Computed values

w-Al0.75Sc0.25N with 6.25% Zr and 2.08% compensating vacancies on the cation sublattice ((0001) growth plane, +3% biaxial strain, disorder represented by a single quasi-random Al32Sc12Zr3N48 supercell) was studied in r2SCAN+rVV10, where its mean bond length at Zr sites equals 2.123 Å.

CaTiO3 in the perovskite structure with 1 Ba and 1 Zr substituting for Ca and Ti, respectively, per 8 f.u. (one special quasirandom structure, stress-free, space group P1) was studied in r2SCAN+rVV10 (remark: not checked against measurements), where its average distance from Zr to its bonded neighbors equals 2.068 Å, its shortest bond distance involving zirconium equals 2.020 Å, its ECoN(Zr) equals 5.9, its maximum zirconium offset with respect to its site in the ideal structure equals 0.12 Å and its maximum oxygen offset with respect to its site in the ideal structure equals 0.52 Å.

Within r2SCAN+rVV10, perovskite SrTiO3 with 4 Ca for Sr and 4 Zr for Ti in 8 formula units (one quasi-random cell, stress-free, space group P1) (remark: not checked against measurements) is found to have an average distance from Zr to its bonded neighbors of 2.080 Å, a shortest bond distance involving zirconium of 2.045 Å, an ECoN(Zr) of 6, a maximum zirconium offset with respect to its site in the ideal structure of 0.06 Å and a maximum oxygen offset with respect to its site in the ideal structure of 0.73 Å.